First-principles data

Cs4Au6S5 (P31m), Ba substituting for Cs (15-fold site), 12.5% Ba by DFT-r2SCAN => lattice constant a 10.45 Å, unit-cell parameter c 5.153 Å, average distance from the dopant site to its 15 nearest neighbors 3.934 Å, volume change per atom -2.886 %
SnSiS2Se2 (C2), Cl substituting for Se, 25% Cl by DFT-PBEsol => lattice constant a 8.368 Å, lattice constant b 8.888 Å, unit-cell parameter c 5.729 Å, average distance from the dopant site to its 2 nearest neighbors 2.602 Å, volume change per atom 3.746 %